Relaxed structures from a DFT study of Zn at the coincidence interface of Cu(111) with Ta-terminated rock-salt TaN(111)

They can include metastable forms and reference structures, such as a clean host or a free molecule. Learned potentials proposed many of the starting structures, and made any amorphous part.

A periodic cell (Cu90N27Ta36Zn), relaxed in r2SCAN with the first 31 atoms held:
154
Lattice="8.849 2.1896 0 -6.3207 6.5687 0 -0.1344 -0.0832 24.7872" pbc="T T T"
N 7.215 2.768 20.003
N 2.068 4.055 20.027
N 5.17 4.877 20.002
N -0.067 6.263 20.035
N 3.069 7.155 19.972
N 1.239 1.227 20.11
N 4.241 1.917 20.127
N -2.952 5.534 20.111
N -0.879 3.367 20.163
Ta 1.726 5.855 21.244
Ta 2.958 0.715 21.276
Ta 5.993 1.456 21.348
Ta 3.802 3.659 21.331
Ta 0.859 2.966 21.392
Ta -4.254 4.325 21.374
Ta -1.238 5.134 21.383
Ta -6.3 6.526 21.372
Ta -2.135 2.138 21.494
Cu 2.815 2.217 23.488
Cu 1.881 4.418 23.471
Cu -4.516 6.466 23.514
Cu 0.386 6.465 23.469
Cu 2.893 6.743 23.49
Cu -1.986 6.762 23.5
Cu 0.352 1.827 23.629
Cu 7.64 2.165 23.6
Cu 5.226 2.514 23.591
Cu -0.539 4.129 23.614
Cu -2.955 4.54 23.603
Cu 4.375 4.782 23.573
Cu -2.065 2.259 23.967
Cu 3.161 3.792 0.809
Cu -0.684 5.919 0.817
Cu -5.779 5.999 0.82
Cu 1.847 5.961 0.798
Cu 1.872 1.554 0.891
Cu 4.342 1.591 0.88
Cu 0.669 3.703 0.906
Cu -3.185 5.999 0.89
Cu 4.398 6.066 0.878
Cu 0.483 8.119 0.893
Cu -0.679 1.537 1.037
Cu -1.903 3.814 1.037
Cu 5.598 3.797 1.018
Cu 0.584 5.233 2.907
Cu 3.108 5.239 2.896
Cu 1.84 7.422 2.902
Cu 0.608 0.847 2.997
Cu 3.112 0.856 2.997
Cu -0.655 3.047 3.011
Cu 1.876 3.037 2.965
Cu 4.354 3.032 2.987
Cu 6.888 3.022 3.007
Cu -4.484 5.26 2.953
Cu -1.95 5.263 2.998
Cu 5.623 5.256 3.003
Cu -0.705 7.404 2.959
Cu -1.949 2.314 5.024
Cu 0.598 2.314 5.049
Cu 5.623 2.296 5.04
Cu 8.171 2.296 5.021
Cu -3.226 4.518 5.042
Cu -0.678 4.518 5.028
Cu 1.846 4.511 4.995
Cu 4.351 4.505 5.017
Cu 0.579 6.684 4.994
Cu 3.096 6.693 4.992
Cu 3.107 2.308 5.08
Cu -4.474 6.693 5.08
Cu -1.956 6.693 5.08
Cu 5.61 3.777 7.042
Cu -0.677 1.561 7.053
Cu -1.948 3.791 7.053
Cu 0.596 3.794 7.073
Cu 3.075 3.782 7.114
Cu -5.743 5.938 7.119
Cu -0.672 5.975 7.118
Cu 1.836 5.963 7.086
Cu 4.333 5.974 7.07
Cu 0.58 8.119 7.066
Cu 1.837 1.581 7.17
Cu 4.369 1.571 7.16
Cu -3.222 5.959 7.169
Cu -0.655 3.027 9.023
Cu 6.859 3.001 9.02
Cu 5.609 5.294 9.034
Cu 0.544 0.758 9.19
Zn 4.287 3.096 9.202
Cu 0.605 5.234 9.203
Cu -1.865 5.262 9.178
Cu 3.074 5.269 9.211
Cu 1.818 7.39 9.202
Cu 3.092 0.838 9.268
Cu 1.765 3.029 9.261
Cu -4.463 5.195 9.259
Cu -0.667 7.454 9.266
Cu -1.966 2.3 10.848
Cu -0.418 4.217 11.247
Cu 0.432 1.952 11.289
Cu 7.743 2.21 11.258
Cu 5.365 2.597 11.329
Cu -2.832 4.568 11.273
Cu 4.474 4.887 11.305
Cu 2.92 2.311 11.371
Cu 1.996 4.517 11.39
Cu 0.49 6.537 11.398
Cu -4.402 6.555 11.354
Cu -1.884 6.822 11.368
Cu 2.994 6.834 11.394
Ta -1.948 2.35 13.314
Ta 0.208 0.162 13.462
Ta 1.02 3.07 13.527
Ta 3.905 3.702 13.535
Ta -4.091 4.545 13.489
Ta -1.141 5.262 13.512
Ta 3.103 0.872 13.558
Ta 6 1.513 13.555
Ta 1.818 5.946 13.681
N -0.333 1.83 14.747
N 5.693 3.343 14.66
N -2.396 3.967 14.749
N 1.458 7.804 14.721
N 3.644 5.478 14.761
N -4.496 6.203 14.808
N 2.62 2.49 14.944
N 0.397 4.625 14.905
N -1.622 6.883 14.944
Ta 2.244 4.33 15.981
Ta 0.213 6.479 15.994
Ta 7.25 2.807 16.143
Ta 5.235 4.927 16.147
Ta 3.058 7.156 16.14
Ta 1.239 1.198 16.188
Ta 4.469 2.167 16.159
Ta -0.876 3.362 16.198
Ta -2.951 5.556 16.194
N 3.104 0.866 17.184
N 1.019 3.05 17.263
N -1.105 5.266 17.255
N 3.754 3.789 17.438
N 1.736 5.874 17.493
N -0.282 7.967 17.473
N -0.027 -0.033 17.602
N -4.233 4.333 17.591
N -2.109 2.153 17.677
Ta -0.27 1.84 18.713
Ta 2.551 2.358 18.7
Ta 5.399 3.084 18.701
Ta -2.368 4.01 18.708
Ta 0.351 4.538 18.701
Ta -4.468 6.223 18.665
Ta -1.753 6.8 18.704
Ta 3.378 5.321 18.886
Ta 1.25 7.529 18.903

A periodic cell (Cu90N27Ta36Zn), relaxed in r2SCAN with the first 31 atoms held:
154
Lattice="8.849 2.1896 0 -6.3207 6.5687 0 -0.1344 -0.0832 24.7872" pbc="T T T"
N 7.215 2.768 20.003
N 2.068 4.055 20.027
N 5.17 4.877 20.002
N -0.067 6.263 20.035
N 3.069 7.155 19.972
N 1.239 1.227 20.11
N 4.241 1.917 20.127
N -2.952 5.534 20.111
N -0.879 3.367 20.163
Ta 1.726 5.855 21.244
Ta 2.958 0.715 21.276
Ta 5.993 1.456 21.348
Ta 3.802 3.659 21.331
Ta 0.859 2.966 21.392
Ta -4.254 4.325 21.374
Ta -1.238 5.134 21.383
Ta -6.3 6.526 21.372
Ta -2.135 2.138 21.494
Cu 2.815 2.217 23.488
Cu 1.881 4.418 23.471
Cu -4.516 6.466 23.514
Cu 0.386 6.465 23.469
Cu 2.893 6.743 23.49
Cu -1.986 6.762 23.5
Cu 0.352 1.827 23.629
Cu 7.64 2.165 23.6
Cu 5.226 2.514 23.591
Cu -0.539 4.129 23.614
Cu -2.955 4.54 23.603
Cu 4.375 4.782 23.573
Cu -2.065 2.259 23.967
Cu 3.16 3.791 0.808
Cu -0.684 5.919 0.817
Cu -5.779 5.998 0.818
Cu 1.846 5.961 0.797
Cu 1.872 1.553 0.89
Cu 4.342 1.591 0.881
Cu 0.669 3.703 0.907
Cu -3.184 5.999 0.89
Cu 4.398 6.066 0.878
Cu 0.483 8.119 0.892
Cu -0.679 1.537 1.037
Cu -1.903 3.814 1.038
Cu 5.597 3.797 1.017
Cu 0.584 5.232 2.907
Cu 3.107 5.238 2.894
Cu -4.483 5.26 2.949
Cu 1.84 7.422 2.899
Cu 0.608 0.846 2.995
Cu 3.113 0.856 2.997
Cu -0.657 3.046 3.013
Cu 1.875 3.035 2.965
Cu 4.353 3.031 2.987
Cu 6.887 3.023 3.007
Cu -1.949 5.264 3.001
Cu 5.623 5.256 3.003
Cu -0.704 7.404 2.958
Cu -1.952 2.313 5.028
Cu 0.595 2.311 5.049
Cu 5.621 2.297 5.039
Cu 8.17 2.296 5.016
Cu -3.225 4.519 5.04
Cu -0.676 4.517 5.03
Cu 1.845 4.507 4.994
Cu 4.349 4.505 5.015
Cu 0.579 6.684 4.992
Cu 3.097 6.692 4.984
Cu 3.107 2.307 5.082
Cu -4.473 6.693 5.075
Cu -1.953 6.697 5.083
Cu 5.599 3.772 7.045
Cu -0.681 1.558 7.053
Cu -1.947 3.791 7.056
Cu 0.597 3.789 7.076
Cu 3.078 3.775 7.116
Cu -5.743 5.938 7.107
Cu -0.67 5.976 7.12
Cu 1.837 5.958 7.076
Cu 4.334 5.971 7.062
Cu 0.575 8.12 7.06
Cu 1.838 1.579 7.17
Cu 4.369 1.58 7.175
Cu -3.217 5.962 7.162
Cu -0.649 3.018 9.028
Cu 6.839 3.002 9.015
Cu 5.606 5.276 9.025
Cu 0.543 0.755 9.184
Cu 4.291 3.103 9.188
Cu -4.45 5.195 9.228
Cu 0.603 5.229 9.202
Cu 3.079 5.249 9.188
Cu -1.866 5.257 9.18
Cu 1.808 7.392 9.168
Cu 3.101 0.851 9.262
Cu 1.782 3.028 9.258
Cu -0.677 7.459 9.265
Cu -1.974 2.296 10.847
Cu 7.723 2.218 11.25
Cu -0.425 4.208 11.247
Cu 0.432 1.947 11.288
Cu 5.349 2.582 11.302
Cu -2.838 4.559 11.275
Cu 4.473 4.864 11.284
Cu -4.394 6.556 11.347
Zn 2.983 6.836 11.341
Cu 2.927 2.31 11.359
Cu 1.99 4.502 11.391
Cu 0.477 6.528 11.404
Cu -1.891 6.814 11.362
Ta -1.947 2.35 13.316
Ta 0.2 0.158 13.46
Ta 5.999 1.518 13.543
Ta 1.017 3.067 13.527
Ta 3.905 3.699 13.527
Ta -4.089 4.536 13.498
Ta -1.143 5.261 13.509
Ta 3.101 0.871 13.555
Ta 1.817 5.942 13.705
N -0.331 1.824 14.748
N 5.69 3.341 14.657
N 1.452 7.805 14.73
N -2.397 3.968 14.75
N 3.644 5.472 14.775
N -4.497 6.205 14.804
N 2.622 2.49 14.941
N 0.389 4.617 14.901
N -1.62 6.885 14.938
Ta 2.235 4.325 15.98
Ta 0.211 6.47 15.991
Ta 7.247 2.81 16.147
Ta 3.064 7.163 16.145
Ta 1.24 1.196 16.191
Ta 4.47 2.166 16.158
Ta -0.88 3.359 16.197
Ta 5.239 4.924 16.153
Ta -2.954 5.557 16.193
N 3.105 0.866 17.182
N 1.017 3.049 17.263
N -1.107 5.264 17.256
N 3.753 3.789 17.435
N 1.738 5.874 17.491
N -0.281 7.963 17.471
N -0.03 -0.03 17.605
N -4.229 4.33 17.592
N -2.108 2.154 17.682
Ta -0.27 1.843 18.715
Ta 2.552 2.358 18.7
Ta 5.4 3.083 18.7
Ta -2.366 4.011 18.71
Ta 0.352 4.539 18.701
Ta -4.469 6.22 18.664
Ta -1.754 6.801 18.703
Ta 3.379 5.32 18.885
Ta 1.249 7.529 18.903

A periodic cell (Cu90N27Ta36Zn), relaxed in r2SCAN with the first 31 atoms held:
154
Lattice="8.849 2.1896 0 -6.3207 6.5687 0 -0.1344 -0.0832 24.7872" pbc="T T T"
N 7.215 2.768 20.003
N 2.068 4.055 20.027
N 5.17 4.877 20.002
N -0.067 6.263 20.035
N 3.069 7.155 19.972
N 1.239 1.227 20.11
N 4.241 1.917 20.127
N -2.952 5.534 20.111
N -0.879 3.367 20.163
Ta 1.726 5.855 21.244
Ta 2.958 0.715 21.276
Ta 5.993 1.456 21.348
Ta 3.802 3.659 21.331
Ta 0.859 2.966 21.392
Ta -4.254 4.325 21.374
Ta -1.238 5.134 21.383
Ta -6.3 6.526 21.372
Ta -2.135 2.138 21.494
Cu 2.815 2.217 23.488
Cu 1.881 4.418 23.471
Cu -4.516 6.466 23.514
Cu 0.386 6.465 23.469
Cu 2.893 6.743 23.49
Cu -1.986 6.762 23.5
Cu 0.352 1.827 23.629
Cu 7.64 2.165 23.6
Cu 5.226 2.514 23.591
Cu -0.539 4.129 23.614
Cu -2.955 4.54 23.603
Cu 4.375 4.782 23.573
Cu -2.065 2.259 23.967
Cu 3.162 3.79 0.807
Cu -0.683 5.918 0.816
Cu -5.778 5.997 0.818
Cu 1.847 5.96 0.796
Cu 1.874 1.552 0.89
Cu 4.343 1.59 0.881
Cu 0.671 3.7 0.903
Cu -3.183 5.999 0.89
Cu 4.399 6.066 0.876
Cu 0.483 8.117 0.89
Cu -0.678 1.535 1.035
Cu -1.902 3.814 1.036
Cu 5.598 3.796 1.016
Cu 0.586 5.229 2.903
Cu 3.11 5.238 2.891
Cu -4.482 5.259 2.95
Cu 1.84 7.419 2.896
Cu 0.609 0.844 2.993
Cu 3.114 0.855 2.999
Cu -0.654 3.044 3.007
Cu 1.879 3.034 2.963
Cu 4.354 3.03 2.987
Cu 6.888 3.019 3.003
Cu -1.948 5.263 2.998
Cu 5.624 5.255 2.999
Cu -0.703 7.401 2.957
Cu -1.95 2.311 5.017
Cu 0.601 2.31 5.041
Cu 5.623 2.292 5.035
Cu 8.172 2.291 5.013
Cu -3.225 4.52 5.035
Cu -0.674 4.514 5.022
Cu 1.853 4.508 4.99
Cu 4.351 4.505 5.012
Cu 0.581 6.676 4.988
Cu 3.095 6.693 4.983
Cu 3.11 2.306 5.085
Cu -4.473 6.692 5.08
Cu -1.953 6.693 5.086
Cu -0.676 1.555 7.037
Cu -1.946 3.789 7.04
Cu 5.604 3.768 7.033
Cu 0.58 8.104 7.049
Cu 0.609 3.791 7.058
Cu 3.086 3.778 7.122
Cu -5.744 5.938 7.117
Cu -0.67 5.968 7.119
Cu 1.841 5.957 7.085
Cu 4.329 5.976 7.052
Cu 1.841 1.58 7.173
Cu 4.372 1.576 7.176
Cu -3.221 5.958 7.17
Cu -0.632 3.028 8.995
Cu 6.85 2.977 8.986
Cu 5.593 5.283 8.996
Cu 0.546 0.756 9.189
Cu 4.299 3.1 9.19
Cu 0.61 5.228 9.201
Cu -1.866 5.252 9.18
Cu 3.083 5.254 9.206
Cu 1.82 7.382 9.197
Cu 3.102 0.847 9.267
Cu 1.791 3.029 9.258
Cu -4.459 5.191 9.256
Cu -0.675 7.452 9.264
Zn -1.968 2.289 10.791
Cu 0.441 1.95 11.297
Cu 7.747 2.197 11.258
Cu 5.356 2.576 11.309
Cu -0.415 4.219 11.252
Cu -2.84 4.56 11.28
Cu 4.463 4.87 11.289
Cu 2.933 2.31 11.36
Cu 1.995 4.508 11.387
Cu 0.489 6.534 11.395
Cu -4.404 6.551 11.354
Cu -1.886 6.807 11.366
Cu 2.998 6.824 11.39
Ta -1.947 2.35 13.328
Ta 0.207 0.162 13.468
Ta 5.997 1.516 13.55
Ta 1.02 3.071 13.535
Ta 3.904 3.701 13.53
Ta -4.095 4.54 13.496
Ta -1.145 5.263 13.518
Ta 3.101 0.872 13.554
Ta 1.815 5.945 13.675
N 5.689 3.342 14.666
N 1.453 7.802 14.72
N -0.331 1.829 14.757
N -2.397 3.969 14.756
N 3.642 5.474 14.765
N -4.494 6.203 14.811
N 2.624 2.49 14.944
N 0.395 4.627 14.907
N -1.622 6.887 14.942
Ta 2.242 4.329 15.979
Ta 0.213 6.478 15.995
Ta 7.246 2.805 16.146
Ta 3.055 7.156 16.139
Ta 1.24 1.197 16.193
Ta 4.47 2.166 16.162
Ta -0.878 3.364 16.204
Ta 5.236 4.927 16.152
Ta -2.951 5.557 16.198
N 3.104 0.867 17.185
N 1.02 3.05 17.264
N -1.105 5.268 17.257
N 3.754 3.79 17.436
N 1.737 5.873 17.494
N -0.282 7.965 17.476
N -0.028 -0.033 17.602
N -4.236 4.333 17.589
N -2.108 2.151 17.68
Ta -0.27 1.841 18.713
Ta 2.551 2.36 18.701
Ta 5.398 3.084 18.701
Ta -2.369 4.01 18.707
Ta 0.351 4.539 18.701
Ta -4.468 6.222 18.665
Ta -1.754 6.8 18.705
Ta 3.378 5.321 18.886
Ta 1.251 7.528 18.904

A periodic cell (Cu90N27Ta36Zn), relaxed in r2SCAN with the first 31 atoms held:
154
Lattice="8.849 2.1896 0 -6.3207 6.5687 0 -0.1344 -0.0832 24.7872" pbc="T T T"
N 7.215 2.768 20.003
N 2.068 4.055 20.027
N 5.17 4.877 20.002
N -0.067 6.263 20.035
N 3.069 7.155 19.972
N 1.239 1.227 20.11
N 4.241 1.917 20.127
N -2.952 5.534 20.111
N -0.879 3.367 20.163
Ta 1.726 5.855 21.244
Ta 2.958 0.715 21.276
Ta 5.993 1.456 21.348
Ta 3.802 3.659 21.331
Ta 0.859 2.966 21.392
Ta -4.254 4.325 21.374
Ta -1.238 5.134 21.383
Ta -6.3 6.526 21.372
Ta -2.135 2.138 21.494
Cu 2.815 2.217 23.488
Cu 1.881 4.418 23.471
Cu -4.516 6.466 23.514
Cu 0.386 6.465 23.469
Cu 2.893 6.743 23.49
Cu -1.986 6.762 23.5
Cu 0.352 1.827 23.629
Cu 7.64 2.165 23.6
Cu 5.226 2.514 23.591
Cu -0.539 4.129 23.614
Cu -2.955 4.54 23.603
Cu 4.375 4.782 23.573
Cu -2.065 2.259 23.967
Cu 3.163 3.79 0.808
Cu -0.682 5.918 0.817
Cu -5.777 5.997 0.818
Cu 1.848 5.96 0.798
Cu 1.874 1.553 0.889
Cu 4.344 1.59 0.88
Cu 0.671 3.702 0.905
Cu -3.183 5.998 0.889
Cu 4.399 6.065 0.879
Cu 0.485 8.118 0.893
Cu -0.677 1.535 1.036
Cu -1.902 3.813 1.036
Cu 5.6 3.796 1.018
Cu 0.587 5.231 2.906
Cu 3.111 5.236 2.897
Cu 1.844 7.419 2.9
Cu 0.611 0.845 2.993
Cu 3.115 0.855 2.994
Cu -0.654 3.044 3.01
Cu 1.879 3.035 2.963
Cu 4.357 3.03 2.988
Cu 6.891 3.021 3.006
Cu -4.48 5.259 2.951
Cu -1.947 5.261 2.998
Cu 5.626 5.255 3.004
Cu -0.7 7.402 2.957
Cu -1.947 2.31 5.026
Cu 0.6 2.311 5.044
Cu 5.628 2.295 5.038
Cu 8.177 2.294 5.016
Cu -3.221 4.517 5.041
Cu -0.674 4.514 5.025
Cu 1.851 4.507 4.996
Cu 4.355 4.503 5.019
Cu 0.586 6.681 4.991
Cu 3.103 6.69 4.99
Cu 3.11 2.308 5.078
Cu -4.47 6.692 5.074
Cu -1.95 6.694 5.076
Cu -0.672 1.557 7.049
Cu 5.609 3.767 7.049
Cu -1.943 3.784 7.053
Cu 0.602 3.789 7.072
Cu 3.085 3.777 7.119
Cu -5.735 5.935 7.114
Cu -0.665 5.972 7.108
Cu 1.846 5.958 7.084
Cu 4.342 5.967 7.072
Cu 0.589 8.116 7.058
Cu 1.841 1.582 7.163
Cu 4.373 1.578 7.159
Cu -3.216 5.958 7.158
Cu -0.636 3.019 9.026
Cu 6.861 2.997 9.013
Cu 5.617 5.268 9.035
Cu 0.552 0.754 9.184
Cu 3.095 0.851 9.238
Cu 4.303 3.098 9.182
Cu -1.862 5.243 9.161
Cu 0.616 5.226 9.197
Cu 3.09 5.25 9.207
Cu 1.833 7.381 9.194
Cu -0.658 7.46 9.225
Cu 1.794 3.029 9.256
Cu -4.45 5.185 9.251
Cu -1.944 2.286 10.848
Cu 7.765 2.203 11.247
Cu 0.452 1.955 11.284
Cu 5.384 2.592 11.293
Cu -0.416 4.216 11.257
Cu -2.84 4.532 11.268
Cu 4.475 4.853 11.284
Cu -4.403 6.549 11.348
Zn -1.877 6.8 11.293
Cu 2.944 2.311 11.361
Cu 2.001 4.506 11.385
Cu 0.511 6.538 11.385
Cu 3.012 6.816 11.389
Ta -1.952 2.356 13.317
Ta 0.205 0.164 13.46
Ta 5.99 1.514 13.539
Ta 1.018 3.072 13.529
Ta 3.902 3.707 13.528
Ta -4.094 4.543 13.491
Ta -1.143 5.263 13.525
Ta 3.093 0.872 13.569
Ta 1.812 5.946 13.676
N -0.337 1.831 14.746
N 5.688 3.338 14.657
N 1.445 7.802 14.706
N -2.403 3.968 14.757
N 3.642 5.478 14.764
N -4.5 6.197 14.816
N 2.62 2.49 14.944
N 0.397 4.63 14.91
N -1.618 6.889 14.954
Ta 2.243 4.328 15.981
Ta 0.219 6.483 16.006
Ta 7.249 2.799 16.139
Ta 5.234 4.921 16.149
Ta 3.041 7.154 16.138
Ta 1.23 1.197 16.187
Ta 4.468 2.169 16.162
Ta -0.881 3.363 16.199
Ta -2.948 5.56 16.203
N 3.097 0.87 17.184
N 1.016 3.049 17.262
N -1.103 5.265 17.259
N 3.752 3.789 17.439
N 1.735 5.869 17.499
N -0.286 7.969 17.48
N -0.026 -0.032 17.606
N -4.238 4.333 17.581
N -2.107 2.15 17.676
Ta -0.27 1.841 18.714
Ta 2.55 2.36 18.7
Ta 5.397 3.087 18.703
Ta -2.371 4.008 18.706
Ta 0.351 4.537 18.702
Ta -4.467 6.221 18.665
Ta -1.757 6.8 18.704
Ta 3.377 5.322 18.884
Ta 1.251 7.529 18.906

A periodic cell (Cu90N27Ta36Zn), relaxed in r2SCAN with the first 31 atoms held:
154
Lattice="8.849 2.1896 0 -6.3207 6.5687 0 -0.1344 -0.0832 24.7872" pbc="T T T"
N 7.215 2.768 20.003
N 2.068 4.055 20.027
N 5.17 4.877 20.002
N -0.067 6.263 20.035
N 3.069 7.155 19.972
N 1.239 1.227 20.11
N 4.241 1.917 20.127
N -2.952 5.534 20.111
N -0.879 3.367 20.163
Ta 1.726 5.855 21.244
Ta 2.958 0.715 21.276
Ta 5.993 1.456 21.348
Ta 3.802 3.659 21.331
Ta 0.859 2.966 21.392
Ta -4.254 4.325 21.374
Ta -1.238 5.134 21.383
Ta -6.3 6.526 21.372
Ta -2.135 2.138 21.494
Cu 2.815 2.217 23.488
Cu 1.881 4.418 23.471
Cu -4.516 6.466 23.514
Cu 0.386 6.465 23.469
Cu 2.893 6.743 23.49
Cu -1.986 6.762 23.5
Cu 0.352 1.827 23.629
Cu 7.64 2.165 23.6
Cu 5.226 2.514 23.591
Cu -0.539 4.129 23.614
Cu -2.955 4.54 23.603
Cu 4.375 4.782 23.573
Cu -2.065 2.259 23.967
Cu 3.159 3.789 0.808
Cu -0.686 5.918 0.816
Cu 1.845 5.96 0.798
Cu 3.068 8.186 0.819
Cu 1.87 1.552 0.89
Cu 4.341 1.589 0.88
Cu 0.667 3.701 0.906
Cu -3.186 5.997 0.889
Cu 4.396 6.064 0.878
Cu 0.481 8.117 0.893
Cu -0.68 1.535 1.036
Cu -1.905 3.813 1.037
Cu 5.596 3.796 1.017
Cu 0.581 5.23 2.907
Cu 3.105 5.236 2.895
Cu -4.487 5.257 2.95
Cu 1.838 7.418 2.901
Cu 0.604 0.843 2.995
Cu 3.109 0.853 2.994
Cu -0.659 3.044 3.01
Cu 1.873 3.034 2.963
Cu 4.351 3.029 2.986
Cu 6.885 3.02 3.007
Cu -1.953 5.261 2.998
Cu 5.621 5.254 3.002
Cu -0.707 7.401 2.958
Cu -1.954 2.31 5.026
Cu 0.592 2.309 5.044
Cu 5.62 2.293 5.04
Cu 8.167 2.292 5.019
Cu -3.23 4.515 5.038
Cu -0.683 4.514 5.025
Cu 1.842 4.505 4.994
Cu 4.347 4.501 5.015
Cu 0.575 6.681 4.994
Cu 3.093 6.688 4.989
Cu 3.103 2.304 5.076
Cu -4.479 6.688 5.073
Cu -1.959 6.692 5.079
Cu 5.601 3.768 7.046
Cu -0.683 1.555 7.052
Cu -1.955 3.786 7.052
Cu 0.587 3.789 7.068
Cu 3.075 3.774 7.111
Cu -5.748 5.932 7.115
Cu -0.679 5.973 7.115
Cu 1.832 5.955 7.085
Cu 4.328 5.966 7.067
Cu 0.575 8.114 7.067
Cu 1.832 1.574 7.157
Cu 4.364 1.575 7.163
Cu -3.228 5.952 7.16
Cu -0.662 3.019 9.025
Cu 6.845 2.994 9.019
Cu 5.598 5.275 9.028
Cu 0.539 0.753 9.184
Cu 3.096 0.833 9.237
Cu 1.768 3.034 9.221
Cu 4.3 3.101 9.171
Cu 0.596 5.233 9.2
Cu -1.873 5.252 9.173
Cu 3.075 5.253 9.202
Cu 1.815 7.381 9.197
Cu -4.465 5.187 9.252
Cu -0.68 7.455 9.259
Cu -1.984 2.291 10.846
Cu -0.436 4.219 11.245
Cu 0.411 1.956 11.284
Cu 7.75 2.206 11.25
Zn 2.925 2.317 11.288
Cu 5.371 2.578 11.301
Cu -2.849 4.553 11.264
Cu 4.46 4.865 11.292
Cu 1.975 4.523 11.38
Cu 0.483 6.543 11.396
Cu -4.407 6.55 11.352
Cu -1.891 6.8 11.36
Cu 2.994 6.825 11.388
Ta -1.943 2.353 13.315
Ta 0.208 0.163 13.459
Ta 6.003 1.517 13.549
Ta 1.021 3.069 13.529
Ta 3.905 3.703 13.538
Ta -4.09 4.544 13.485
Ta -1.139 5.262 13.513
Ta 3.106 0.867 13.569
Ta 1.82 5.945 13.68
N -0.33 1.828 14.749
N 5.696 3.342 14.658
N -2.396 3.967 14.747
N 1.458 7.804 14.718
N 3.646 5.478 14.76
N -4.497 6.203 14.809
N 0.402 4.624 14.906
N -1.618 6.886 14.944
N 2.621 2.493 14.953
Ta 2.246 4.334 15.987
Ta 0.214 6.479 15.994
Ta 7.251 2.806 16.145
Ta 5.236 4.926 16.145
Ta 3.056 7.154 16.139
Ta 1.239 1.198 16.193
Ta 4.471 2.168 16.161
Ta -0.877 3.362 16.197
Ta -2.95 5.555 16.193
N 3.106 0.865 17.183
N 1.019 3.051 17.264
N -1.104 5.265 17.255
N 3.756 3.789 17.439
N 1.735 5.874 17.495
N -0.281 7.966 17.475
N -0.027 -0.034 17.603
N -4.232 4.333 17.59
N -2.109 2.154 17.677
Ta -0.271 1.84 18.713
Ta 2.551 2.357 18.7
Ta 5.4 3.085 18.702
Ta -2.367 4.011 18.708
Ta 0.35 4.539 18.702
Ta -4.467 6.222 18.665
Ta -1.753 6.8 18.703
Ta 3.378 5.322 18.886
Ta 1.251 7.527 18.903
